Compound	Space group	Case	Method	Remark	Result
aqueous cleavage of the Ge-Ge bond of Ge(OH)-Ge at a corner of a ten-atom cage cut from germanium and capped with H, as on a (111) face (a cluster model of germanium) by F⁻	-	3 further explicit waters, etchant at 1 mol/L, direct path with no adduct	ωB97M-V/SMD//B3LYP-D4	this method missed its lab check	Gibbs free energy of the reactant complex relative to the separated reactants at 25 °C 26.5 kJ mol⁻¹; relative free energy of the post-cleavage intermediate carrying a new group on its center (25 °C, sum of isolated reactants set to zero) 99.0 kJ mol⁻¹; ΔG(separated reactants → TS2) at 25 °C (H transfer) 141.9 kJ mol⁻¹; Gibbs free energy change from the separated reactants to the product complex at 25 °C 62.5 kJ mol⁻¹
CH3CHCH(ads) → CH3CCH(ads) + H(ads) on Al-terminated Ni2Al3(10-11)	-	-	harmonic transition-state theory on r²SCAN+rVV10//rev-vdW-DF2	the same calculation in rev-vdW-DF2 missed its lab check on barriers	log10(kf/s⁻¹) at 200 °C 8.9; log10(kf/s⁻¹) at 300 °C 9.7; log10(kf/s⁻¹) at 400 °C 10.2; log10 kb (s⁻¹ per site, unit coverages) at 300 °C 5.6
short-circuited Pt/BaTiO3/Pt heterostructure (tetragonal P4mm film, all layers (001)-oriented)	-	17 cation planes thick, ending in BaO, fcc Pt strained to fit the film, abrupt single-domain model, with Sr in place of all the outermost cations at its top interface, polarized away from the top interface	LDA on r²SCAN+rVV10 geometries	not checked against measurements	electric field across the film thickness (negative when opposing the polarisation) 0.6 MV/cm
[TeO2(C2H4NO2)(OH)3]²⁻ in aqueous solution	-	octahedral, singlet, ligand bound by 1 amine N; ligand, in any protonation state: glycinate	ωB97M-V/SMD//B3LYP-D4 with no outer waters	-	E_HOMO -9.696 eV; E_LUMO (possibly a diffuse state) 0.136 eV; ΔE_solv (continuum model) -885.7 kJ mol⁻¹; dipole moment relative to the centre of mass 9.81 D
amorphous In-Ga-Zn oxide (In:Ga:Zn = 3:1:1)	-	Zn atom (bonded to 4 O at 1.88 to 2.11 Å), defect-free, quenched sample 8	r²SCAN with semicore states	such values missed their lab check; a learned potential made the glass	⁶⁷Zn C_Q 28.8 MHz
monoclinic ZrO2	P21/c	Cl on O's site next to a vacancy of O, charge +2, spin 1/2, on the O site with 3 Zr at a mean 2.09 Å and the O site with 3 Zr at a mean 2.09 Å, about C1 symmetry, nucleus: Cl with 4 Zr at 2.43 to 3.01 Å and 4 O at 2.70 to 2.77 Å, part of the defect, 3.88 Å from the atom with the most spin	HSE	-	³⁵Cl quadrupole coupling constant 13.5 MHz; quadrupole asymmetry parameter 0.46; Voronoi atomic spin population ρ 0.076 electrons; s-orbital spin population in the atom's PAW sphere 0.004 electrons; p contribution to the site's PAW-sphere spin magnetisation 0.012 electrons; d-orbital spin population in the atom's PAW sphere 0.008 electrons
α-cristobalite SiO2 (101) with 4.9 Q3 silanols/nm², after 2.5 HF/nm² was added	-	one impact of a neutral 25 eV Ar atom, incident along the normal, on a line that passes 1.30 Å from O 1.1 Å below the top and 0.26 Å from Si 2.1 Å below the top, slab at 0 K, depths below the host's highest atom, negative above it	r²SCAN molecular dynamics	one trajectory, not a mean	distance from the impinging particle to its closest neighbor after 38.7 fs of simulation time 1.82 Å; distance from the impinging particle to its closest neighbor after 44.7 fs of simulation time 1.64 Å; distance from the impinging particle to its closest neighbor after 80.7 fs of simulation time 2.29 Å; distance from the impinging particle to its closest neighbor after 101.7 fs of simulation time 2.72 Å; distance from the impinging particle to its closest neighbor after 121.2 fs of simulation time 2.83 Å; distance from the impinging particle to its closest neighbor after 160.2 fs of simulation time 3.40 Å
RP-type layered perovskite Ba4Zr3O10	-	(001) film at -2% biaxial strain, space group Cmce, the ideal Ruddlesden-Popper cell's axes a ≤ b, single domain at 0 K and fixed strain	GGA-PBEsol	not checked against measurements; the Ruddlesden-Popper cell can't hold tilts that may lower it	effective dielectric constant perpendicular to the film plane over a ±1 MV/cm field range 31.5; field-induced polarization perpendicular to the film at 1 MV/cm 2.70 μC/cm²; stored energy density U (E = 1 MV/cm, out of plane) 1.34 J/cm³
tetragonal SrTiO3	#140	magnesium-for-titanium substitution, net spin 1 μB at charge -1 and 0 μB at charge -2	HISS	one charge is never the lowest (negative U); depends on the cell's size; may include a distortion of the host itself; such barriers missed their lab check, and real ones can be far lower	Eb,n (classical, CC diagram, q = -1 before capture) 0.74 eV
RhAl	#221	ruthenium-for-aluminum substitution	RPBE on r²SCAN geometries	not checked against measurements	solution energy of Ru relative to bulk Ru and bulk Al 3.50 eV
reaction Si(SiH3)3-SiH3 + OH⁻ (Si-Si cleavage, aqueous, Si cluster model)	-	3 further explicit waters, etchant at 1 mol/L, associative path	ωB97M-V/SMD//B3LYP-D4	this method missed its lab check	Gibbs free energy of the reactant complex relative to the separated reactants at 25 °C 34.2 kJ mol⁻¹; Gibbs free energy of the first transition state (Si-O bond formation) relative to the separated reactants at 25 °C 50.1 kJ mol⁻¹; ΔG(INT1, adduct) at 25 °C relative to separated reactants 42.6 kJ mol⁻¹; relative Gibbs energy ΔG of INT2 (bond cleaved, incoming group bound to the central atom, 25 °C, separated reactants as zero) 40.4 kJ mol⁻¹; ΔG‡ for H transfer via TS3 measured from the separated reactants at 25 °C 57.7 kJ mol⁻¹; Gibbs free energy change from the separated reactants to the product complex at 25 °C -52.9 kJ mol⁻¹
Hf2Si2O5N2 with an amorphous structure	-	reaction Si-N + HCl → Si-Cl + H-N of one molecule with one Si-N bond, at one 1.78 Å bond picked for a low product and as typical, with the attacked Si bonded to 3 O and 1 N, and the leaving N to 3 Si at angles of 116° and 120° to the bond	PBE0-D3(BJ) on r²SCAN+rVV10 geometries	a learned potential made the glass; the molecule falls apart with no barrier	calculated zone-centre energy gap of the cell at the product geometry 4.92 eV
NbB2	#191	bismuth diffusion by exchange with a vacancy, on Nb's site, paired with a vacancy of Nb	RPBE on r²SCAN geometries	not checked against measurements; activation energies built on it missed their lab check	Em in the (001) plane 5.64 eV; upper-bound activation energy for migration in three dimensions 7.40 eV; energy of the highest solute–vacancy exchange transition state above the lowest-energy solute–vacancy pair 2.11 eV
amorphous oxide of In and Ga in the atomic ratio 2:1	-	O atom (neighbours Ga at 1.80 Å (which has 4 O), Ga at 1.85 Å (4 O), In at 2.24 Å (6 O); 1.92 Å from the defect) at an O vacancy (charge +2; the missing O was bonded to 3 Ga; nearest metals Ga at 2.2 Å, Ga at 2.5 Å, Ga at 2.6 Å, Ga at 2.8 Å and Ga at 3.1 Å), 1 eV broadening, energy scale calibrated to ZnO's measured peak	r²SCAN with half a core hole	such values missed their lab check; a learned potential made the glass; the structure isn't a minimum in HSE06	oxygen K-edge XAS onset (0.25 Mb cross-section threshold) 532.54 eV; centre of gravity of the oxygen K-edge X-ray absorption spectrum over 528–548 eV 539.22 eV; location of the 1st of 4 maxima in the O K-edge absorption cross-section 534.6 eV; hν at the 2nd of 4 O K-edge absorption maxima 538.1 eV; E_peak (O K-edge absorption, peak 3 of 4) 544.2 eV; E_peak (O K-edge XAS, peak 4 of 4) 546.2 eV
bare NiSi(010), in the setting Pnma, whose b is the shortest axis	-	surface Ni atom (bonded to 4 Si, and to W of the adsorbate; 0.1 Å above the adsorbate-free surface's top heavy atom) beside intact adsorbed W(NtBu)2(NMe2)2, coverage 0.44 per nm²	RPBE ΔSCF on r²SCAN+rVV10 geometries	its lab check passed, but had no case like this; the thin slab distorts; the surface is metastable, as it has a lower form; partly dissociated, with a bond stretched by over 18%	Ni 2p3/2 binding energy shift relative to the substrate peak -0.43 eV
atomic H adsorbed on Al-terminated θ-CuAl2(001) precovered with 10.9 H per nm²	-	1.83 nm² cell	optB88-vdW//rev-vdW-DF2	the same calculation in rev-vdW-DF2 missed its lab check on clean surfaces; the clean surface's cell may differ in width	ΔE_ads relative to the clean surface (positive = weaker adsorption) 0.18 eV
ZrSiO4	I41/amd	Ag on Si's site	HSE	a further charge may be stable	lower limit of the stable charge states -3 e
wurtzite AlN	P63mc	interstitial N, net spin 2 μB at charge +1 and 1 μB at charge 0	HISS	such values missed their lab check	structural relaxation energy of the q = +1 state from the atomic positions of the q = 0 state 1.44 eV; mean number of phonons emitted (Huang–Rhys factor) on relaxing in charge state +1 from the charge 0 geometry 28; effective vibrational energy ħΩ of the charge +1 state along the +1/0 configuration coordinate 48 meV; structural relaxation energy of the q = 0 state from the atomic positions of the q = +1 state 1.28 eV; mean number of phonons emitted (Huang–Rhys factor) on relaxing in charge state 0 from the charge +1 geometry 22; effective vibrational energy ħΩ of the charge 0 state along the +1/0 configuration coordinate 55 meV
4H-SiC	#186	arsenic-vacancy pair (As_Si–V_Si), on the quasi-cubic site of Si and the quasi-cubic site of Si, net spin 2 μB at charge -1 and 1 μB at charge -2	DD-r²SCAN	the spin is unsure	charge-state transition level (1-/2-) referenced to the VBM 2.49 eV; charge-state transition level (1-/2-) under the CBM 1.01 eV
Y/Mo co-doped tetragonal Hf0.5Zr0.5O2 (P42/nmc) with 12.5% Y and 6.25% Mo on the cation sites	-	stress-free, one quasi-random Hf13Zr13Y4Mo2O64 cell	r²SCAN	the same calculation in r2SCAN+rVV10 missed its lab check; the tetragonal cell is distorted, and is tetragonal only on average	E − E_Pca2_1 -9.9 meV per formula unit
wurtzite GaN	#186	osmium-for-gallium substitution, charge +3, spin 1, about C3v symmetry, nucleus: Os with 4 N at 1.86 to 1.88 Å, part of the defect and with the most spin	PBEsol on HSE06 geometries	-	Voronoi atomic spin population ρ 0.971 electrons
MoI_ads → Mo_ads + I_ads on Mo5Si3(110), Si-terminated	-	-	harmonic transition-state theory on RPBE//rev-vdW-DF2	-	log10(kf/s⁻¹) at 200 °C -0.9; log10(kf/s⁻¹) at 300 °C 1.5; log10(kf/s⁻¹) at 400 °C 3.2; log10 kb (s⁻¹ per site, unit coverages) at 300 °C 6.1
amorphous Ga-Zn oxide (Ga:Zn = 1:2)	-	Ga atom (bonded to 4 O; to 5 O without the defect; 1.90 Å from the defect) at an O vacancy (charge 0; the missing O was bonded to 2 Ga and 2 Zn; nearest metals Ga at 1.5 Å, Zn at 1.5 Å, Ga at 1.9 Å, Zn at 2.9 Å and Ga at 3.5 Å)	LAK on r²SCAN geometries	such values missed their lab check; a learned potential made the glass	gallium-71 quadrupolar coupling C_Q -13.8 MHz
Ti2AlC	#194	interstitial fluorine diffusion	PBEsol on rescaled r²SCAN geometries	not checked against measurements	migration energy Em within the (001) plane excluding ZPE 1.01 eV; Em in the (001) plane (incl. r2SCAN ZPE) 1.01 eV
a-InGaZnO4 at a low density of 5.24 g/cm³	-	O atom (of a hydroxyl; neighbours In at 2.17 Å (which has 6 O), In at 2.17 Å (6 O); H at 0.973 Å; 0.97 Å from the defect) at interstitial H (charge +1; as a hydroxyl; nearest metals In at 2.4 Å, In at 2.6 Å, Ga at 2.9 Å, Ga at 3.0 Å and Zn at 3.2 Å), 1 eV broadening, energy scale calibrated to ZnO's measured peak	r²SCAN with a full core hole	such values missed their lab check; a learned potential made the glass	oxygen K-edge XAS onset (0.25 Mb cross-section threshold) 533.36 eV; centre of gravity of the oxygen K-edge X-ray absorption spectrum over 528–548 eV 539.04 eV; location of the 1st of 2 maxima in the O K-edge absorption cross-section 535.5 eV; hν at the 2nd of 2 O K-edge absorption maxima 540.1 eV
GaP	F-43m	In on Ga's site at the Ga core of the Lomer edge dislocation, Burgers vector 1/2⟨110⟩, line along ⟨110⟩, glide plane (001), core structure: 5/7 ring, one defect per 15.4 Å of line	r²SCAN	this method missed its lab check in Si; the crystal between the cell's cores is strongly sheared	defect–dislocation binding energy for q = 0, positive for attraction 0.53 eV
alpha-Al2O3	-	lanthanum-zirconium pair (La_Al–Zr_Al), charge -1, spin 1, about C1 symmetry, nucleus: La with 8 O at 2.16 to 3.06 Å, part of the defect, 2.79 Å from the atom with the most spin	PBEsol on HSE06 geometries	hardly checked against measurements for such a metal; the orbital term is left out, and may be large; the isotropic part lacks core polarization	A_iso(¹³⁹La) 60.0 MHz; ¹³⁹La dipolar hyperfine term A_dip (A∥ = A_iso + 2A_dip) 14.3 MHz
bare monoclinic HfO2(-111)	-	Cl atom (in Cl3Si; bonded to Si, and to Hf of the surface; Cl-Si 2.15 Å, Cl-surface Hf 2.93 Å) of the adsorbed product of the step SiCl3* → SiCl2* + Cl* (earlier: Si2Cl6 dissociates at its bond to SiCl3; SiCl3 = trichlorosilyl), coverage 0.76 per nm²	HSE06 ΔSCF on r²SCAN+rVV10 geometries	its lab check passed, but had no case like this; the product may have lower forms	Cl 2p3/2 BE (vs. E_vac of the adsorbate-free surface, one-point calibration to experiment) 204.22 eV
a-InGaZnO (In:Ga:Zn = 2:1:1)	-	Ga atom (bonded to 4 O; 3.85 Å from the defect) at an O vacancy holding one H (charge +1; as H on metal; the missing O was bonded to 3 In; nearest metals In at 1.9 Å, In at 2.1 Å, In at 2.3 Å, In at 3.1 Å and Ga at 3.3 Å)	LAK on r²SCAN geometries	such values missed their lab check; a learned potential made the glass	gallium-71 quadrupolar coupling C_Q 11.8 MHz
Ni(dmap)2 adsorbed on Al/Ni-terminated NiAl(110) precovered with 21.9 Ni per nm²	-	1.64 nm² cell, dmap: 1-dimethylamino-2-propoxide	rev-vdW-DF2	-	total net Bader charge summed over the adsorbate atoms -0.25 e; ΔWF on adsorption -1.77 eV; top harmonic vibrational frequency of the adsorbed species 3061 1/cm
Si-N scission by HF with H3PO4 (aqueous, SiCN modeled as the cluster Si(CH3)(NH2)2-NHSiH3)	-	3 further explicit waters, etchant at 1 mol/L, its parts already together, associative path	ωB97M-V/C-PCM//B3LYP-D4	this method missed its lab check	Gibbs free energy of the fourth transition state (Si-N bond cleavage) relative to the separated reactants at 25 °C -51.0 kJ mol⁻¹; Gibbs free energy change from the separated reactants to the product complex at 25 °C -104.4 kJ mol⁻¹
amorphous oxide of In and Ga in the atomic ratio 1:2	-	Ga atom (bonded to 6 O at 1.94 to 2.08 Å), defect-free, quenched sample 3	LAK on r²SCAN geometries	such values missed their lab check; a learned potential made the glass	gallium-71 quadrupolar coupling C_Q 8.7 MHz